Within DFT (r2SCAN), Li2Se (dilithium selenide) (Fdd2, #43) is found to have a density of 2.931 g/cm³, a mean distance to the nearest neighbour of 2.503 Å, a lattice constant a of 7.520 Å, a lattice constant b of 13.82 Å, a lattice constant c of 4.049 Å and a mean distance from the Li site to its 8 nearest neighbours of 2.721 Å. In experiments on Li2Se (fluorite, Fm-3m), the density is 2.83 g/cm³ (X-ray).